Simulation summary

Compound & Symmetry & Case & Functional & Result \\
\hline
SiCO$_{4}$ & P2$_{1}$, no. 4 & +1.6% (010) biaxial strain & r²SCAN+D4 & computed band gap 7.2 eV \\
MnNa$_{2}$F$_{6}$ & Fm-3m, no. 225 & - & PBEsol & theoretical density 3.195 g cm⁻³; ⟨d$_{NN}$⟩ 2.005 Å; a 7.645 Å; average nearest-neighbor distance at the 12-coordinate Na site 2.705 Å \\
Ba$_{3}$GeTe$_{4}$ & Pm-3m, no. 221 & - & PBEsol & lowest optical phonon frequency at Γ (imaginary shown as negative) -132.6 cm⁻¹ \\
Nb2Te3Se & - & sheet & PBE & ⟨d$_{NN}$⟩ 2.706 Å; thickness between the outermost atoms 3.767 Å; a 3.616 Å; unit cell dimension b 6.245 Å; average nearest-neighbor distance at the 6-coordinate Nb site 2.760 Å \\